Formula & Symmetry & Case & Theory & Result & measured \\
\hline
Ta2VC3 & Immm & +2.4% equibiaxial strain in (001), other strain components zero & r2SCAN & average DOS within approximately ±0.2 eV of the Fermi level 0.462 states/eV per atom; E_strain 28.16 meV per atom; mean in-plane stress σ_∥ (positive = tensile) 16.99 GPa & - \\
Ga4N3Sb & P3m1 & at 2 GPa & rev-vdW-DF2 & average DOS within approximately ±0.2 eV of the Fermi level 0.146 states/eV per atom & - \\
LiAuSn2 & P-3m1 & - & r2SCAN & average DOS within approximately ±0.2 eV of the Fermi level 0.335 states/eV per atom; average Fermi velocity 10.09 10⁵ m/s & - \\
SnSeTe & P-6m2 & - & PBE+D3(BJ) & average DOS within approximately ±0.2 eV of the Fermi level 0.580 states/eV per atom & - \\
Ga2S2Te & I4/mmm & - & PBEsol & average DOS within approximately ±0.2 eV of the Fermi level 0.642 states/eV per atom & - \\
rocksalt germanium carbide & - & - & LAK & average DOS within approximately ±0.2 eV of the Fermi level 0.374 states/eV per atom; average Fermi velocity 6.982 10⁵ m/s & - \\
TiMoCN & P3m1 & -3.6% equibiaxial strain in (10-10), other strain components zero & PBEsol & average DOS within approximately ±0.2 eV of the Fermi level 0.339 states/eV per atom; E_strain 71.66 meV per atom; mean in-plane stress σ_∥ (positive = tensile) -34.21 GPa & - \\
CoAgIr & Imm2 & - & PBEsol & average DOS within approximately ±0.2 eV of the Fermi level 0.907 states/eV per atom; average Fermi velocity 3.106 10⁵ m/s; spin polarization P close to the Fermi level -6.67 %; highest spin magnetic moment among all atomic sites 1.572 Bohr magnetons & - \\
FePd & R-3m & -1% biaxial strain in the (0001) plane & LDA & average DOS within approximately ±0.2 eV of the Fermi level 0.830 states/eV per atom; average Fermi velocity 4.045 10⁵ m/s; spin polarization P close to the Fermi level -60.64 %; highest spin magnetic moment among all atomic sites 2.749 Bohr magnetons & unstrained FePd (P4/mmm): ordered moment = 2.9 μB (for Fe, neutron diffraction) \\
ordered Ta0.5Nb0.5O2 & Cmmm & at 6 GPa & PBE & average DOS within approximately ±0.2 eV of the Fermi level 0.461 states/eV per atom & - \\
TiNbCuAl5 & P4/mmm & +1% biaxial strain in the (001) plane & r2SCAN & average DOS within approximately ±0.2 eV of the Fermi level 0.722 states/eV per atom; E_strain 2.587 meV per atom; mean in-plane stress σ_∥ (positive = tensile) 2.705 GPa & - \\
PtNiGa2 & P4/mmm & +2.4% biaxial strain in the (001) plane, other dimensions held & PBEsol & average DOS within approximately ±0.2 eV of the Fermi level 0.475 states/eV per atom; mean in-plane stress σ_∥ (positive = tensile) 7.292 GPa & - \\